DFT results

At the SevenNet-l3i5 (machine-learned potential) level, a neutral Hg vacancy in Cd2HgZnTe4 (Pm) (32-atom cell, from the pure elements) shows a formation energy of 0.74 eV.
According to r²SCAN, a neutral vacant S site (site 1 of 2) in tetragonal titanium disulfide (TiS2) (I4/m) (36-atom supercell, Ti-rich conditions) has a formation energy of -0.45 eV.
According to r²SCAN, neutral Mn on the Co site in tetragonal CoMn2V3 (P4/mmm) (pure-element reservoirs, 24-atom supercell) (remark: doubtful) has a formation energy of -0.62 eV.
According to r²SCAN, a neutral vacant Te site (site 2 of 3) in monoclinic GaY6Te5 (C2/m) (pure-element reservoirs, 36-atom supercell) has a formation energy of 4.11 eV.
According to MACE-MPA-0 (machine-learned potential), neutral Mo on the Ge site (site 3 of 3) in tetragonal Mo4Ge3Si5 (P4mm) (pure-element reservoirs, 48-atom supercell) has a formation energy of 1.40 eV.
At the vdW-DF-C09 level, a neutral vacant Ir site (8-fold site) in monoclinic Ga2Ir3La3 (P21/m) (pure-element reservoirs, 32-atom supercell) (remark: doubtful: it includes the strain energy of another functional's geometry) shows a formation energy of 1.45 eV.
According to r2SCAN+SOC, neutral interstitial H in cubic PtV15 (Pm-3m) (32-atom supercell, V-rich conditions) has a formation energy of -0.37 eV.
According to r2SCAN+SOC, a neutral Al vacancy (next to 6 Al, 3 Co, 3 Ir and 2 Pt) in Ir2Co2PtAl5 (C2/m) (30-atom cell, from the pure elements) (remark: doubtful: it includes the strain energy of another functional's geometry) has a formation energy of 2.60 eV.
According to GGA-PBEsol, a neutral vacant C site (site 2 of 2) in calcium carbonate-IIIb (pure-element reservoirs, 40-atom supercell) (remark: doubtful: this method may have relaxed the cell to another structure than the given one) has a formation energy of 6.42 eV.
According to PET-OMat-S (machine-learned potential), a neutral vacant Sc site (next to 12 Sc) in cubic InSc7 (Fm-3m) (32-atom supercell, Sc-rich conditions) has a formation energy of 1.76 eV.
According to r²SCAN, a neutral vacant Ti site in cubic Ti3Te (Pm-3n) (32-atom supercell, Ti-rich conditions) has a formation energy of 1.09 eV.
At the r²SCAN level, neutral Ga on the Na site (site 1 of 2) in tetragonal GaNa3I4 (I4/mmm) (pure-element reservoirs, 32-atom supercell) shows a formation energy of 2.40 eV.
According to GGA-PBEsol, neutral Au on the Cu site (site 2 of 7) in orthorhombic AlCu14Au (Amm2) (pure-element reservoirs, 48-atom supercell) has a formation energy of -0.02 eV.
According to HSE, neutral Ti on the Co site (4-fold site) in orthorhombic cobalt orthotitanate (Co2TiO4) (Imma) (pure-element reservoirs, 28-atom supercell) (remark: not the ground state; doubtful: it includes the strain energy of another functional's geometry) has a formation energy of -2.33 eV.
According to PET-OMAD-S (machine-learned potential), a neutral vacant Ti site (site 2 of 2) in monoclinic Mo2Ti2NbS10 (Cm) (pure-element reservoirs, 30-atom supercell) (remark: doubtful: it includes the strain energy of another functional's geometry) has a formation energy of 5.75 eV.
According to r2SCAN+D3(BJ), a neutral vacant O site (site 4 of 4) in orthorhombic Sc2YLaO6 (Pmn21) (pure-element reservoirs, 40-atom supercell) has a formation energy of 7.11 eV.
At the optB88-vdW level, a neutral vacant Sr site (site 2 of 4) in tetragonal Bi4Sr10O3 (I4/mmm) (pure-element reservoirs, 34-atom supercell) (remark: doubtful: it includes the strain energy of another functional's geometry) shows a formation energy of -0.43 eV.
At the PET-OMat-S (machine-learned potential) level, a neutral vacant Sb site in monoclinic BiIn2SbTe4 (P2/m) (pure-element reservoirs, 32-atom supercell) shows a formation energy of 0.24 eV.
According to LAK, a neutral vacant Ca site (site 2 of 2) in tetragonal Ga4Pt4Ca3 (I-42m) (pure-element reservoirs, 33-atom supercell) (remark: doubtful: it includes the strain energy of another functional's geometry) has a formation energy of 1.87 eV.
At the HSE level, a neutral vacant Sr site in trigonal InPdSr (P31m) (pure-element reservoirs, 27-atom supercell) (remark: doubtful: it includes the strain energy of another functional's geometry) shows a formation energy of 2.26 eV.
According to r2SCAN+D3(BJ)-ATM+SOC, a neutral Bi-on-Zr antisite in ZrBi (P213) (32-atom cell, Zr-rich) (remark: doubtful: it includes the strain energy of another functional's geometry) has a formation energy of 3.38 eV.
According to HSE, a neutral Cu vacancy in Ba2IrCu (R3m) (28-atom cell, from the pure elements) (remark: doubtful: it includes the strain energy of another functional's geometry) has a formation energy of 0.93 eV.
According to r2SCAN+rVV10, a neutral vacant S site in eldfellite (FeNaS2O8) (pure-element reservoirs, 36-atom supercell) (remark: not the ground state) has a formation energy of 8.78 eV.
At the r²SCAN level, neutral Co on the Ge site in rhombohedral Co8Ge3Si5 (R3) (pure-element reservoirs, 64-atom supercell) (remark: doubtful: the cells may be in different spin or electronic states, so their differences needn't come from the stated change) shows a formation energy of 0.54 eV.
According to BEEF-vdW, a neutral Sn-on-Au antisite in NiAuSn4 (P4/mmm) (24-atom cell, from the pure elements) (remark: doubtful: it includes the strain energy of another functional's geometry) has a formation energy of 1.47 eV.
According to optB88-vdW, a neutral vacant Cr site (next to 8 Cr) in orthorhombic Cr5V (Cmmm) (24-atom supercell, V-rich conditions) (remark: doubtful: it includes the strain energy of another functional's geometry) has a formation energy of 3.09 eV.
At the SOGGA level, a neutral vacant Cu site (4-fold site) in tetragonal Cu3AgLa2As4 (P-4m2) (pure-element reservoirs, 30-atom supercell) (remark: doubtful: it includes the strain energy of another functional's geometry) shows a formation energy of 0.04 eV.
According to GGA-PBEsol, neutral Sn on the Se site (site 4 of 6) in a sheet of SnTiSSe3 (pure-element reservoirs, 36-atom supercell) has a formation energy of 1.03 eV.
According to GGA-PBEsol, a neutral P vacancy (site 2 of 6) in Ga4P3As (Pm) (32-atom cell, from the pure elements) has a formation energy of 3.00 eV.
At the LAK level, neutral Ti on the Ni site in cubic AlNiRuTi (F-43m) (pure-element reservoirs, 32-atom supercell) (remark: doubtful: it includes the strain energy of another functional's geometry) shows a formation energy of 0.97 eV.
At the GGA-PBEsol level, a neutral Hf-on-Ni antisite in Hf2RhNiCu2Al2 (P-4m2) (32-atom cell, from the pure elements) shows a formation energy of 3.32 eV.
According to HSE, a neutral Li interstitial in BaMnS2O8 (P321) (36-atom cell, from the pure elements) (remark: doubtful: it includes the strain energy of another functional's geometry) has a formation energy of 1.72 eV.